Simulation summary

TbZrSb in I4/mmm by r²SCAN+rVV10 => average Bader charge of Tb 1.34 e, average Bader charge of Zr 0.58 e, average Bader charge of Sb -1.92 e
Gd2GeCl2 in P-3m1 by r²SCAN+rVV10 => magnetization M 0.00 μB per atom
AgAu4Zn2 in I4/mmm by DFT (r2SCAN) => N(EF) including spin-orbit coupling 0.30 per eV per atom
Na2Mn2S3 in C2/c by DFT (r2SCAN) => Pugh's ratio B/G 2.07, longitudinal speed of sound 4.78 km/s, shear wave velocity 2.59 km/s, Debye-averaged speed of sound 2.89 km/s, Debye temperature θD 311 K, κ_min 0.73 W/mK
Mo3Cr5 in Cmmm by DFT (r2SCAN) => imaginary part of the dielectric constant due to interband transitions at 0.5 eV 20, imaginary part of the dielectric constant due to interband transitions at 0.75 eV 12, imaginary part of the dielectric constant due to interband transitions at 1 eV 18, imaginary part of the dielectric constant due to interband transitions at 1.25 eV 36, imaginary part of the dielectric constant due to interband transitions at 1.5 eV 41, imaginary part of the dielectric constant due to interband transitions at 2 eV 35
Y2Ga2Sn in Cmmm by DFT (r2SCAN) => average Bader charge of Y 1.56 e, average Bader charge of Ga -1.00 e, average Bader charge of Sn -1.13 e
CaRh2Ga2B in P4/mmm by DFT (r2SCAN) => lightness in the CIE L*a*b* color space 69, a* value 3, color parameter b* -3, C* value in CIELAB color space 4
ScPtGa in P-62m by DFT (r2SCAN) => G 48.1 GPa, Young modulus 129 GPa, Poisson's ratio 0.34, crystallographic density Dx 9.94 g cm⁻³, bulk modulus of elasticity 134 GPa, elastic anisotropy index Aᵁ 0.76
Y2Ag2TeSe3 in Cm by r²SCAN+rVV10 => mh* (17° from a*) 0.43 m_0, hole effective mass along b 0.50 m_0, hole effective mass at 17° from the c axis 0.56 m_0
PbRu(PO4)2 in C2/m by DFT (r2SCAN) => Pb 6s electron count per atom (filled states) 1.9, mean energy of the filled lead 6s states measured from the valence band edge -6.21 eV, Pb 6p electron count per atom (filled states) 0.7, mean energy of the filled lead 6p states measured from the valence band edge -4.78 eV, Ru 4d electron count per atom (filled states) 5.9, mean energy of the filled ruthenium 4d states measured from the valence band edge -3.68 eV
AgAsF6 in R-3 by r²SCAN shifted to the HSE06 gap => direct optical absorption onset E_onset at 1 μm⁻¹ 4.92 eV, calculated E_onset − Eg 0.43 eV, direct optical absorption onset E_onset at 10 μm⁻¹ 6.14 eV, linear absorption coefficient (direct transitions, 589 nm) 0.00 per μm, ideal PCE at 0.5 μm absorber thickness (direct transitions only) 0.0 %
Sr2Ir3Sb4 in Fmmm by DFT (r2SCAN) => ρλ product along the least favorable axis 48.2 ×10⁻¹⁶ Ω m²